DFT results

Compound & Method & Remark & Result & experiment \\
\hline
fcc Cu (110) deposited on cubic SrS (100), lattice match 2 & r²SCAN+rVV10 with HSE06 band edges & this method failed a lab check: a barrier's change between two metals on one substrate & φ_Bn 0.779 eV; φ_Bp 2.64 eV & - \\
cubic YMg (100) deposited on tetragonal CdGeAs2 (100) & r²SCAN+rVV10 with HSE06 band edges & this method failed a lab check: a barrier's change between two metals on one substrate & φ_Bn -0.0479 eV; φ_Bp 0.502 eV & - \\
fcc Cu (111) deposited on trigonal CuScS2 (11-20) & r²SCAN+rVV10 with HSE06 band edges & this method failed a lab check: a barrier's change between two metals on one substrate & φ_Bn 0.653 eV; φ_Bp 1.20 eV & - \\
Ir(001) on HfO2(100) (polar orthorhombic hafnia structure) & r²SCAN+rVV10 with HSE06 band edges & - & φ_Bn 2.62 eV & - \\
CdSe (10-10) with an Ir overlayer & r²SCAN with HSE06 band edges & this method failed a lab check: a barrier's change between two contacts on one III–V crystal; this method failed a lab check: a barrier's change between two nitrides or other such compounds on Si or Ge & φ_Bn -0.270 eV; φ_Bp 1.68 eV & - \\
InAlP2 (001) with a NiSi2 overlayer & r²SCAN with HSE06 band edges & this method failed a lab check: a barrier's change between two contacts on one III–V crystal; this method failed a lab check: a barrier's change between two nitrides or other such compounds on Si or Ge & φ_Bn 1.22 eV; φ_Bp 1.01 eV & - \\
Pt(111) on Ga2O3(010) (β-gallia structure) & r²SCAN+rVV10 with HSE06 band edges & - & φ_Bn 1.64 eV & Pt on Ga2O3 (β): Schottky barrier for electrons = 1.58 eV (single crystal, (010) face, 300 K, internal photoemission) \\
Ga2AsP (001) with an In overlayer & r²SCAN with HSE06 band edges & this method failed a lab check: a barrier's change between two contacts on one III–V crystal; this method failed a lab check: a barrier's change between two nitrides or other such compounds on Si or Ge & φ_Bn 1.33 eV; φ_Bp 0.474 eV & - \\
TiAl (101)/rhombohedral trifluoride-type AlF3 (11−20) & r²SCAN+rVV10 with HSE06 band edges & - & φ_Bn 2.75 eV & - \\
Pnma Ru2Si(001) on R-3m YOF(0001) & r²SCAN+rVV10 with HSE06 band edges & this method failed a lab check: a barrier's change between two metals on one substrate & φ_Bn 3.17 eV; φ_Bp 3.48 eV & - \\
SiGe (110) with an YGe overlayer & r²SCAN with HSE06 band edges & - & φ_Bn 0.727 eV; φ_Bp 0.308 eV & - \\
fluorite-type NiSi2 (110) deposited on monoclinic La2Si2O7 (011) & r²SCAN+rVV10 with HSE06 band edges & this method failed a lab check: a barrier's change between two metals on one substrate & φ_Bn 4.38 eV; φ_Bp 2.57 eV & - \\
P63/mmc VP(10-10) on F-43m CdSe(100) & r²SCAN+rVV10 with HSE06 band edges & this method failed a lab check: a barrier's change between two metals on one substrate & φ_Bn 0.0250 eV; φ_Bp 1.37 eV & - \\
C40 NbGe2 (0001) deposited on trigonal Mg4Ta2O9 (0001) & r²SCAN+rVV10 with HSE06 band edges & this method failed a lab check: a barrier's change between two metals on one substrate & φ_Bn 2.06 eV; φ_Bp 3.82 eV & - \\
tetragonal Sn (101) deposited on orthorhombic MgB7 (011) & r²SCAN+rVV10 with HSE06 band edges & this method failed a lab check: a barrier's change between two metals on one substrate & φ_Bn 1.42 eV; φ_Bp 0.737 eV & - \\
cubic ScPt3 (100) deposited on cubic CaS (100), lattice match 2 & r²SCAN+rVV10 with HSE06 band edges & this method failed a lab check: a barrier's change between two metals on one substrate & φ_Bn 1.29 eV; φ_Bp 2.10 eV & - \\
hexagonal Ru (0001) deposited on anti-Ruddlesden–Popper Ca4Bi2O (001) & r²SCAN+rVV10 with HSE06 band edges & this method failed a lab check: a barrier's change between two metals on one substrate & φ_Bn 0.193 eV; φ_Bp 0.730 eV & - \\
fcc Ag (100) deposited on rhombohedral AgScO2 (01-12) & r²SCAN+rVV10 with HSE06 band edges & this method failed a lab check: a barrier's change between two metals on one substrate & φ_Bn 1.45 eV; φ_Bp 2.07 eV & - \\
fcc Cu (110) deposited on tetragonal LaCuOSe (101) & r²SCAN+rVV10 with HSE06 band edges & this method failed a lab check: a barrier's change between two metals on one substrate & φ_Bn 1.53 eV; φ_Bp 1.10 eV & - \\
cubic Nb3Ge (111) deposited on cubic Na2S (111) & r²SCAN+rVV10 with HSE06 band edges & this method failed a lab check: a barrier's change between two metals on one substrate & φ_Bn 0.0731 eV; φ_Bp 3.51 eV & - \\
fcc Cu (111) deposited on cubic CaSe (100) & r²SCAN+rVV10 with HSE06 band edges & this method failed a lab check: a barrier's change between two metals on one substrate & φ_Bn 0.869 eV; φ_Bp 1.98 eV & - \\
ZnS (110) with a Ti overlayer & r²SCAN with HSE06 band edges & this method failed a lab check: a barrier's change between two contacts on one III–V crystal; this method failed a lab check: a barrier's change between two nitrides or other such compounds on Si or Ge & φ_Bn 0.605 eV; φ_Bp 2.75 eV & Ti on ZnS: Schottky barrier for electrons = 1.1 eV (298 K, vacuum-cleaved surface, photoresponse) \\
orthorhombic PtSi (011) deposited on trigonal BaZnO2 (0001), lattice match 2 & r²SCAN+rVV10 with HSE06 band edges & this method failed a lab check: a barrier's change between two metals on one substrate & φ_Bn 0.815 eV; φ_Bp 3.17 eV & - \\
GaAs (110) with a CoSi2 overlayer & r²SCAN with HSE06 band edges & this method failed a lab check: a barrier's change between two contacts on one III–V crystal; this method failed a lab check: a barrier's change between two nitrides or other such compounds on Si or Ge & φ_Bn 0.626 eV; φ_Bp 0.599 eV & - \\